Computed values

We ran transition-state theory on RPBE with r²SCAN+rVV10's prefactor on a single Al adatom at a B step (with a triangular microfacet) of Zn(0001) (remark: the same calculation in r2SCAN+rVV10 missed its lab check on barriers; the adatom is metastable, as it's lower once it enters or rearranges the surface; the prefactor is assumed, and may be tenfold off; only a scale, as the barrier is under 3 kT) and found that its step-edge exchange rate per path for adatom descent at 25 °C is 7.7e+11 s⁻¹, its step-edge exchange rate per path for adatom descent at 100 °C is 1.1e+12 s⁻¹, its step-edge exchange rate per path for adatom descent at 250 °C is 1.6e+12 s⁻¹ and its step-edge exchange rate per path for adatom descent at 400 °C is 1.9e+12 s⁻¹. We ran transition-state theory on RPBE on a single adatom of Al at a step of type A (square microfacet) on Co(0001) (remark: the same calculation in r2SCAN+rVV10 missed its lab check on barriers; the prefactor is assumed, and may be tenfold off) and found that its step-edge exchange rate per path for adatom descent at 25 °C is 280000 s⁻¹, its step-edge exchange rate per path for adatom descent at 100 °C is 6.8e+06 s⁻¹, its step-edge exchange rate per path for adatom descent at 250 °C is 2.5e+08 s⁻¹ and its step-edge exchange rate per path for adatom descent at 400 °C is 1.9e+09 s⁻¹.